First-principles data

compound	system	lab value	functional	remark	result
F-43m ZnS (110) deposited on P-3m1 Pr2O2S (01-11)	-	-	r2SCAN+rVV10 with HSE06 band edges	4f levels left out	VBO (ZnS − Pr2O2S) 0.20 eV; CBO (ZnS − Pr2O2S) -0.27 eV
P21/c MoO2 (10-1) with a R-3m Bi (01-12) overlayer	-	-	r2SCAN+rVV10	-	work of separation 0.54 J m-2; closest atomic contact across the interface 2.68 Å; contact potential difference -0.75 eV
Fm-3m CoSi2(110) on P4/nmm InBi(001)	-	-	r2SCAN+rVV10	-	work of separation 1.08 J m-2; closest atomic contact across the interface 2.45 Å; contact potential difference 0.54 eV
R-3m Bi3Se4(0001) on R-3m Bi2Se3(0001)	-	-	r2SCAN+rVV10	-	closest atomic contact across the interface 3.62 Å; interface dipole -0.43 eV
AlAs0.3125P0.6875/In0.1875Al0.8125P on In0.1875Al0.8125P(001)	-	-	HSE06 + spin-orbit coupling	-	CBO (In0.1875Al0.8125P − AlAs0.3125P0.6875) 0.070 eV; VBO (AlAs0.3125P0.6875 − In0.1875Al0.8125P) 0.096 eV; calculated energy gap of AlAs0.3125P0.6875 2.070 eV; calculated energy gap of In0.1875Al0.8125P 2.236 eV
P63/mmc CuScO2 (10-10) deposited on P-3m1 HfS2 (0001)	-	-	r2SCAN+rVV10 with HSE06 band edges	-	VBO (CuScO2 − HfS2) 0.60 eV; CBO (CuScO2 − HfS2) 2.40 eV
YAs on 6H-SiC(000-1)	-	-	r2SCAN with HSE06 band edges	this method failed its lab check	n-type Schottky barrier height 2.72 eV; p-type Schottky barrier height 0.19 eV
ML SnO on a ZrSiTe electrode	-	-	r2SCAN+rVV10 with HSE06 band edges	this method failed a lab check: a barrier's change between two contacts, against spectra	n-type Schottky barrier height 2.054 eV; p-type Schottky barrier height 1.935 eV
Pmmn CuTe (001)/P63mc CdSe (11-20) contact	-	-	r2SCAN+rVV10 with HSE06 band edges	this method failed a lab check: a barrier's change between two metals on one substrate	n-type Schottky barrier height 0.34 eV; p-type Schottky barrier height 1.12 eV
InAs/AlGaSb (Al content 25%) heterojunction, coherently strained to (001)-oriented GaSb	-	-	HSE06 + spin-orbit coupling	-	CBO (Al0.25Ga0.75Sb − InAs) 1.088 eV; VBO (InAs − Al0.25Ga0.75Sb) -0.471 eV; calculated energy gap of InAs 0.263 eV; calculated energy gap of Al0.25Ga0.75Sb 0.880 eV
Pnma SrRuO3(100) on P-3m1 BaMg2Sb2(10-11)	-	-	r2SCAN+rVV10	this method failed a lab check: work of separation	work of separation 1.27 J m-2
P21/m Zn3Mo2O9 (001) with an I-42d AgInS2 (101) overlayer	-	-	r2SCAN+rVV10	-	work of separation 0.65 J m-2; closest atomic contact across the interface 2.11 Å; interface dipole -0.57 eV
La0.5Y0.5Al0.25In0.75O3/KTaO3 on KTaO3(001)	-	-	a dielectric-dependent hybrid + spin-orbit coupling	-	VBO (La0.5Y0.5Al0.25In0.75O3 − KTaO3) 0.114 eV; calculated energy gap of La0.5Y0.5Al0.25In0.75O3 5.284 eV; calculated energy gap of KTaO3 3.775 eV
Er3Si5/GaN (0001) contact	-	-	r2SCAN with HSE06 band edges	this method failed its lab check; 4f levels left out	n-type Schottky barrier height 0.30 eV; p-type Schottky barrier height 2.85 eV
Mn3Lu/Al2O3 stack	-	-	r²SCAN	a learned potential made the glass	workfunction of the detached gate metal 2.946 eV; unrelaxed W_sep 3.092 J m-2
F-43m AlAs(111)A on F-43m GaAs(111)B, fit 3	-	the interface of AlAs with GaAs: valence band offset 0.4 eV (in size, (110) face, GaAs grown on AlAs, approximate, XPS); the interface of GaAs with AlAs: conduction band offset 0.29 eV (AlAs's edge is the higher, 300 K)	r2SCAN+rVV10	not checked against measurements	VBO (AlAs − GaAs) -0.58 eV; CBO (AlAs − GaAs) 0.17 eV
In substituting for Ge at the Al(001)/Ge(001) interface	1.55 x 10^14 cm^-2	-	HSE06	an idealized interface; the same calculation in r2SCAN failed its lab check	electron Schottky barrier height 0.52 eV; Schottky barrier height for holes 0.23 eV
crystalline NbW/HfO2 stack, interfacial oxygen 2 nm⁻²	-	-	r2SCAN with HSE06 band edges	a learned potential made the glass; doubtful	p-type Schottky barrier height 3.861 eV
crystalline NbZrN2/HfO2 stack, interfacial oxygen 2 nm⁻²	-	-	r2SCAN with HSE06 band edges	a learned potential made the glass; doubtful	p-type Schottky barrier height 3.727 eV
P63/mmc ZrNi3 (10-10)/P21/c HfO2 (10-1) contact	-	-	r2SCAN+rVV10 with HSE06 band edges	this method failed a lab check: a barrier's change between two metals on one substrate	n-type Schottky barrier height 1.59 eV; p-type Schottky barrier height 4.08 eV
MgO/Si	-	-	r²SCAN	a learned potential made the glass; this method failed its lab check	density ρ of the insulating film 2.906 g/cm³; optical permittivity of the dielectric 2.899
vertical GeSe/TiNBr heterostructure of monolayers	-	-	r2SCAN+rVV10 with HSE06 band edges	unreliable, as it has next to no gap	CBO (GeSe − TiNBr) 1.510 eV
Zn in place of Al or Ga at the interface of Al0.25Ga0.75As on GaAs(001)	1.56×10¹⁴ per cm²	-	HSE06	-	ΔE (substituting for Ga in bulk GaAs, relative to the main interface site) -0.02 eV; energy to move the dopant from the main interface site to the Ga site in the third atomic layer of GaAs 0.00 eV; relative energy when substituting for Ga in the first GaAs atomic layer (main interface site = 0) 0.02 eV; ΔE (substituting for Al in bulk Al0.25Ga0.75As, relative to the main interface site) 0.04 eV
Pna21 ZnCl2(100) on P-3m1 SnS2(0001)	-	-	r2SCAN+rVV10 with HSE06 band edges	-	VBO (ZnCl2 − SnS2) -0.15 eV; CBO (ZnCl2 − SnS2) 3.13 eV